First-principles data

Formula	Symmetry	System	Functional	Remark	Result
S substituting for Co at the coincidence interface of Si-terminated CoSi2(111) with N-terminated WC-type TaN(0001)	-	Co replaced by a solute atom 1.5 Å from the interface, coverage one solute per 0.86 nm², 7 and 12 surface cells matched, relative rotation 10.9°, TaN strained -2.2% and -2.2%	DFT (r2SCAN)	not checked against measurements; an idealized interface, with no sites tried inside the TaN; a lower structure may exist; the clean interface may be only metastable	segregation energy from a substitutional site in bulk CoSi2 (negative if bound) -0.53 eV
Si0.5Ge0.5(100)-(2×1), with one F on each dimer atom	-	etch step (*Ge)2SiF2 + HF(g) → (*Ge)SiF3 + *GeH (HF breaking the Si-Ge back bond; once the site has reacted with 1 F2), at a site where one Si atom starts bonded to F at 1.58, F at 1.59, Ge at 2.37, Ge at 2.37 Å, 1.22 nm² cell	transition-state theory on HSE06-D3(BJ)//r²SCAN+rVV10 with a CCSD(T) cluster correction	r2SCAN+rVV10 missed its lab check on barriers; one random arrangement of the alloy	log10 of the rate of crossing the barrier in s⁻¹ (from the gas at 1 Torr, per free site, 25 °C) -18.2; log10 of the rate of crossing the barrier in s⁻¹ (from the gas at 1 Torr, per free site, 250 °C) -9.4; log10 of the rate of crossing the barrier in s⁻¹ (from the gas at 1 Torr, per free site, 600 °C) -4.6; log10 of the rate constant of crossing the barrier in s⁻¹ (from the adsorbed state, 25 °C) -14.4; log10 of the rate constant of crossing the barrier in s⁻¹ (from the adsorbed state, 250 °C) -3.1; log10 of the rate constant of crossing the barrier in s⁻¹ (from the adsorbed state, 600 °C) 3.0
zinc-blende GaAs	F-43m, cubic	Li substitutional on Ga, -2 charge state, 1 × 10²⁰ defects per cm³, excluding phonon scattering by free carriers	r²SCAN + T-matrix and Boltzmann transport	this method missed its lab check on dopants that give free carriers; the defect's scattering is probably a little low; the change in the bonds probably reaches beyond the atoms calculated	mean phonon-defect scattering rate from the force-constant change alone (0.5 THz) 0.050 ns⁻¹; mean phonon-defect scattering rate from the force-constant change alone (1 THz) 1.1 ns⁻¹; mean phonon-defect scattering rate from the force-constant change alone (1.5 THz) 15 ns⁻¹; mean phonon-defect scattering rate from the force-constant change alone (2 THz) 84 ns⁻¹; mean phonon-defect scattering rate from the force-constant change alone (3 THz) 49 ns⁻¹; mean phonon-defect scattering rate from the force-constant change alone (4 THz) 46 ns⁻¹
O* on Ir(111) with 5.0 pre-adsorbed O* per nm²	-	slab cell with a surface area of 1.61 nm²	r²SCAN+rVV10//rev-vdW-DF2	the same calculation in rev-vdW-DF2 missed its lab check on clean surfaces; the clean surface's cell may differ in width	change in adsorption energy from the clean surface (positive if weaker) 0.28 eV
amorphous Al2O3 film surface with an areal OH density of 7.2/nm²	-	reaction O-H* + Mo(NtBu)2(NMe2)2 → O-Mo(NtBu)2(NMe2)* + HNMe2 (Mo(NtBu)2(NMe2)2 = bis(tert-butylimido)bis(dimethylamido)molybdenum) at a full inhibitor layer of acetylacetone (enol) (bound by Hacac + OH* → C5H7O2* + H2O; 3.6 per nm²), less one molecule per cell,, lateral cell area 1.11 nm², under 10 Pa of gas	transition-state theory on rev-vdW-DF2//r²SCAN+rVV10	not checked against measurements; a lower path may exist; crowded by its periodic images; one patch of a glass that a learned potential made; the slab has a lower form; with estimated vibrations	Arrhenius activation energy of the reaction from the adsorbed state (250 °C) 2.02 eV; log10 of the rate constant of the reaction from the adsorbed state in s⁻¹ (250 °C) -11.0
gas-phase reaction Si(CH3)3(OH) → Si(CH2)(CH3)2 + H2O	-	-	transition-state theory on ωB97M(2)//PBE0-D3(BJ) with Lindemann falloff	the same calculation in ωB97M-V missed its lab check on main-group rates; the saddle lies below the separated products	log10 of the rate constant in s⁻¹ (300 °C, in 100 Pa of N2) -14.7
amorphous In-Zn oxide (In:Zn = 1:1)	-	O atom (bonded to 3 In and 1 Zn; 3.60 Å from the defect) at an O vacancy holding one H (charge -1; as H on metal; the missing O was bonded to 4 In; nearest metals In at 1.9 Å, In at 2.1 Å, In at 2.3 Å, In at 2.6 Å and Zn at 3.1 Å)	LAK on r²SCAN geometries	such values missed their lab check; a learned potential made the glass; it may ionize in a larger cell; metals trap two of the electrons, and in HSE06 such forms are almost never as stable as charge +1	quadrupole coupling C_Q of ¹⁷O 2.26 MHz
CH2N on the Si-terminated (110) surface of Mo5Si3	-	-	rev-vdW-DF2	-	shortest bond from adsorbate C to surface Mo 2.27 Å; shortest bond from adsorbate N to surface Si 1.82 Å; shortest bond from adsorbate N to surface Mo 2.09 Å; longest C-H bond length within the adsorbate 1.10 Å; C-N bond length within the adsorbate 1.38 Å
HfO2:(Ta,N) in the polar Pca2₁ phase, 3.12% cation-site Ta and 1.56% anion-site N	-	zero stress, single Hf31TaO63N SQS, homogeneous polarization switching via the tetragonal phase	HSE06 on r²SCAN+rVV10 geometries	not checked against measurements	switching barrier 80.3 meV per formula unit
freestanding HfO2 membrane with (100) faces and 6 cation layers, derived from the polar oIII polymorph (Pca2_1)	-	polar axis along c, 2 HF adsorbed on each surface per 25 Å² cell	r²SCAN+rVV10	not checked against measurements	effective coordination number in cation layer 1 (counted from the surface, mean of both faces) 6.8; effective coordination number in cation layer 2 (counted from the surface, mean of both faces) 6.8; effective coordination number in cation layer 3 (counted from the surface, mean of both faces) 6.8
β-Si3N4 (0001) facet functionalized with NH2 at 6.0/nm² and NH at 6.0/nm²	-	N atom (in Cl4H5HfN3Ta; bonded to H, Ta and Hf) of the adsorbed product of the step Hf-N-H* + TaCl5 → Hf-N-TaCl4* + HCl (earlier: HfCl4 binds at N-H and loses Cl as HCl, then NH3 replaces the grafted group's Cl with NH2, releasing HCl (three times)), at a coverage of 0.67/nm²	r²SCAN ΔSCF on r²SCAN+rVV10 geometries	its lab check passed, but had no case like this; the product may have lower forms	core-level N 1s binding energy (from the vacuum level of the adsorbate-free surface, calibrated to one measured line) 399.94 eV; core-level N 1s binding-energy shift (relative to the substrate's own line) -0.48 eV; initial-state part of the N 1s shift (relative to the substrate's own line) -0.14 eV; final-state (screening) part of the N 1s shift (relative to the substrate's own line) -0.34 eV
polar orthorhombic HfO2 whose cation sites are 6.25% La and 6.25% Sc, with 3.12% of the O sites vacant to compensate	-	0 GPa, one Hf28La2Sc2O62 quasirandom supercell, lowest of the unconstrained ferroelectric switching paths found, 32 formula units	HSE06 on r²SCAN+rVV10 geometries	not checked against measurements	switching barrier 45.6 meV per formula unit